gallium mononitride (GaN), Sc_Ga-V_N pair, charge +1, atom: Sc with 3 N at 2.04 to 2.06 Å, part of the defect; PBEsol ΔSCF on r2SCAN geometries (remark: such values missed their lab check, which had only other elements); Sc 2p core-level shift with respect to Sc_Ga in the 0 charge state 0.79 eV
wurtzite AlN (space group P63mc), Be on Al's site next to Sc on Al's site, charge -1, atom: Sc with 5 N at 2.01 to 2.82 Å, part of the defect; r2SCAN ΔSCF (remark: such values missed their lab check, which had only other elements); Sc 2p core-level shift with respect to Sc_Al in the 0 charge state -0.59 eV; initial-state contribution to the Sc 2p core-level shift relative to substitutional Sc on the Al site in charge state 0 -0.57 eV; Sc 2p XPS shift due to final-state effects (referenced to scandium substituting for aluminum in the 0 charge state) -0.02 eV
cubic Sc2O3 (space group Ia-3), Zr on Sc's site next to a vacancy of O, charge -1, on the Sc site with 6 O at 2.08 to 2.16 Å, atom: Sc with 5 O at 2.05 to 2.27 Å, 2.1 Å from the defect; r2SCAN ΔSCF (remark: such values missed their lab check, which had only other elements); Sc 2p XPS chemical shift vs. the equivalent site in the defect-free crystal -2.28 eV; Sc 2p XPS chemical shift vs. the mean of all scandium sites in the defect-free crystal -2.31 eV; initial-state term of ΔEB(Sc 2p) (defective minus perfect crystal, same site) -0.91 eV; core-hole screening component of the scandium 2p XPS chemical shift vs. the same crystallographic site in the defect-free crystal -1.37 eV
monoclinic zirconium(IV) oxide (space group P2_1/c), Sc_Zr-V_O pair, charge -1, on the O site with 4 Zr at 2.15 to 2.27 Å, atom: Sc with 6 O at 2.05 to 2.30 Å, part of the defect; HSE06 ΔSCF on r2SCAN geometries (remark: such values missed their lab check, which had only other elements); Sc 2p core-level shift with respect to Sc_Zr in the -1 charge state -0.87 eV
MgO (space group Fm-3m), Ga on Mg's site next to Sc on Mg's site, charge 0, atom: Sc with 6 O at 2.11 to 2.27 Å, part of the defect; PBEsol ΔSCF on r2SCAN geometries (remark: such values missed their lab check, which had only other elements; less sure, as charge may have moved towards the hole); Sc 2p core-level shift with respect to Sc_Mg in the +1 charge state -1.64 eV